{"compound": "In5AlN6", "space_group": "Cm, monoclinic", "method": "PBE0@PBE", "remark": "doubtful: the smearing may have much effect on the result", "theoretical band-gap energy [eV]": 1.69}
{"compound": "SnBiSbTe4", "system": "sheet", "method": "HSE06@PBE", "theoretical band-gap energy [eV]": 0.87}
{"compound": "MnFePd3Ni3", "space_group": "P2/m, monoclinic", "method": "PBEsol", "theoretical band-gap energy [eV]": 0.00}
{"compound": "cubic lead zirconate", "space_group": "Pm-3m, cubic", "system": "relaxed from Pmmm", "method": "revPBE", "theoretical band-gap energy [eV]": 2.41}
{"compound": "CdZn5S4Se2", "space_group": "P3m1", "system": "+1.6% uniaxial strain along [1-100]", "method": "HSE06@PBE", "theoretical band-gap energy [eV]": 2.21}
{"compound": "germanium-IV", "method": "vdW-DF-cx", "theoretical band-gap energy [eV]": 0.00}
{"compound": "HfSnSi2O8", "space_group": "I-4m2", "system": "-1.5% biaxial strain in the (001) plane", "method": "PBE0@PBE", "theoretical band-gap energy [eV]": 5.73}
{"compound": "HfZrO4", "space_group": "P-4m2", "method": "HSE06@PBE", "theoretical band-gap energy [eV]": 6.29}
{"compound": "Hf2ZrO6", "space_group": "Immm, orthorhombic", "system": "at 3 GPa", "method": "HSE06@PBE", "theoretical band-gap energy [eV]": 5.53}
{"compound": "HfZrTi2O8", "space_group": "P2, monoclinic", "method": "LDA", "theoretical band-gap energy [eV]": 2.66}
{"compound": "GeSe", "system": "sheet, +2.4% uniaxial strain along a shortest lattice vector", "method": "PBE", "remark": "doubtful: the k-points may have missed a band edge, or a crossing of bands", "theoretical band-gap energy [eV]": 0.88}
{"compound": "2H-WS2", "space_group": "P63/mmc", "system": "-1.5% biaxial strain in the (0001) plane", "expt.": "unstrained WS2 (2H, P63/mmc): band gap 1.3 eV (bulk)", "method": "GW (G₀W₀@PBE)", "theoretical band-gap energy [eV]": 1.52}
{"compound": "TiSiN2O", "space_group": "Cc", "system": "at 4 GPa", "method": "vdW-DF-C09", "theoretical band-gap energy [eV]": 2.65}
{"compound": "Ga5AlN2P4", "space_group": "Cm, monoclinic", "system": "-3% [010] uniaxial strain", "method": "PBEsol", "remark": "doubtful: the gap is so narrow that the bands may be crossed or inverted", "theoretical band-gap energy [eV]": 0.06}
{"compound": "In2GaAl3As6", "space_group": "Cm, monoclinic", "method": "PBE0@PBE", "theoretical band-gap energy [eV]": 1.78}
{"compound": "Sr2TiRuO6", "space_group": "I4/m, tetragonal", "system": "-0.8% biaxial strain parallel to (001)", "method": "AM05", "theoretical band-gap energy [eV]": 0.00}